trigonal V2ScK3O8 in P-3m1 by r²SCAN → net magnetization 0.0 Bohr magnetons per atom
monoclinic Cd3MgLiP3 in Cm by r²SCAN → net magnetization 0.0 Bohr magnetons per atom
rhombohedral Hg2PbBr3Cl3 in R3 by r2SCAN+rVV10 → net magnetization 0.0 Bohr magnetons per atom
La4GeBr5 in C2/m by r2SCAN+rVV10 → net magnetization 0.0 Bohr magnetons per atom
tetragonal In4Mg3Ca in P4/mmm by GGA-PBEsol → net magnetization 0.0 Bohr magnetons per atom
rhombohedral Sn3Hf4B4 in R3m by r²SCAN → net magnetization 0.0 Bohr magnetons per atom
monoclinic TiNa2Se3 in C2/c by r2SCAN+rVV10 → net magnetization 0.0 Bohr magnetons per atom
monoclinic PtCuO2 in C2/m by r²SCAN → net magnetization 0.0 Bohr magnetons per atom
KLi2LaSb2 in P-3m1 by r2SCAN+rVV10 → net magnetization 0.0 Bohr magnetons per atom
monoclinic TaSnCuS5 in P2_1/m by r²SCAN → net magnetization 0.0 Bohr magnetons per atom
cubic Zr3S4 in Pm-3m by r2SCAN+rVV10 → net magnetization 0.0 Bohr magnetons per atom
monoclinic AuSr2O3 in C2/m by r²SCAN → net magnetization 0.0 Bohr magnetons per atom
tetragonal MoTaRbO6 in P4_1 by r²SCAN → net magnetization 0.0 Bohr magnetons per atom
Mn2I3Br in P3m1 by r2SCAN+rVV10 (remark: the magnetic order is undecided) → net magnetization 0.0 Bohr magnetons per atom
tetragonal Na2ZnN12 in I-42m by r²SCAN → net magnetization 0.0 Bohr magnetons per atom
monoclinic BaHAsO3 in P2_1/m by r²SCAN → net magnetization 0.0 Bohr magnetons per atom